Computed values

With DFT (r2SCAN), we obtain for Fe$_2$Co$_2$NiAl [P$\bar{3}$m1, no. 164] a density of 7.53 g/cm³, an energy above competing phases of 75 meV/atom, a cohesive energy of 4.80 eV/atom and a states at Fermi level of 0.79 per eV per atom.
With DFT (r2SCAN), we obtain for Sc3Se4 [Cmmm] a density of 4.70 g/cm³, an energy above competing phases of -9 meV/atom, a cohesive energy of 5.13 eV/atom and a states at Fermi level of 0.29 per eV per atom.
With DFT (r2SCAN), we obtain for KTaW$_2$Si$_6$N$_{12}$ [P$\bar{6}$2m, no. 189] a density of 5.79 g/cm³, an energy above competing phases of -27 meV/atom and a cohesive energy of 6.18 eV/atom.
With DFT (r2SCAN), we obtain for beta-copper(I) aluminate a density of 4.63 g/cm³, an energy above competing phases of 201 meV/atom and a cohesive energy of 5.38 eV/atom. When CuAlO2 (delafossite, R-3m) is measured, the density is 5.06 g/cm³.
Calculations on LaAuIn4 [Cmcm] with DFT (r2SCAN) yield a density of 8.77 g/cm³, an energy above competing phases of 18 meV/atom, a cohesive energy of 3.34 eV/atom and a states at Fermi level of 0.38 per eV per atom.
With DFT (r2SCAN), we obtain for trisodium phosphide (Na$_3$P) [Pmmn, no. 59] a density of 1.96 g/cm³ and an energy above competing phases of 49 meV/atom. In experiments on Na3P (P63/mmc), the density is 1.74 g/cm³.
With DFT (r2SCAN), we obtain for KBa$_2$SrTi$_2$Ta$_2$O$_{12}$ [P$\bar{4}$m2, no. 115] a density of 6.80 g/cm³, an energy above competing phases of 3 meV/atom, a cohesive energy of 6.57 eV/atom and a states at Fermi level of 0.21 per eV per atom.
With rev-vdW-DF2, we obtain for CuTa4Te4 [Pbam] a density of 9.34 g/cm³, an energy above competing phases of 55 meV/atom and a states at Fermi level of 0.96 per eV per atom.
Calculations on KCoMn2O6 [P-31m] with r2SCAN+U yield a density of 3.77 g/cm³ and an energy above competing phases of -55 meV/atom.
Calculations on LaB3O6 [R3] with DFT (r2SCAN) yield a density of 5.08 g/cm³, an energy above competing phases of 27 meV/atom and a cohesive energy of 6.91 eV/atom. As measured, LaB3O6 (C2/c) has a density of 4.2 g/cm³ (single crystal, X-ray density, X-ray diffraction).
With DFT (r2SCAN), we obtain for LaScNi$_2$Bi$_2$ [P$\bar{4}$m2, no. 115] a density of 8.75 g/cm³, an energy above competing phases of 127 meV/atom and a cohesive energy of 4.30 eV/atom.
With DFT (PBEsol), we obtain for cubic BZO a density of 6.28 g/cm³ and an energy above competing phases of -46 meV/atom. In the lab, it shows a density of 6.232 g/cm³ (perovskite type, X-ray cell volume).
Calculations on LaAgOTe [P4/nmm, no. 129] with DFT (r2SCAN) yield a density of 7.23 g/cm³, an energy above competing phases of -9 meV/atom and a cohesive energy of 5.09 eV/atom.
With r2SCAN+rVV10, we obtain for cubic titanium(IV) sulfide [Fd$\bar{3}$m, no. 227] (without spin polarization) a density of 3.21 g/cm³, a cohesive energy of 5.19 eV/atom and a states at Fermi level of 0.027 per eV per atom. Experimentally, TiS2 (C6, P-3m1) has a density of 3.27 g/cm³. Experimentally, TiS2 (P-3m1) has a cohesive energy of 4.94 eV per atom (heats of formation).
With DFT (r2SCAN), we obtain for LaMgP$_2$ [P2$_1$/c, no. 14] a density of 3.90 g/cm³, an energy above competing phases of 157 meV/atom and a cohesive energy of 4.22 eV/atom.
With DFT (r2SCAN), we obtain for HgSiSe$_3$ [C222$_1$, no. 20] a density of 5.57 g/cm³, an energy above competing phases of 17 meV/atom and a cohesive energy of 2.95 eV/atom.